Computed values

FeCo4 (space group P-3m1), (0001) surface, 20.2 Å film | DFT-PBEsol | surface energy γ: 2.6 J m⁻²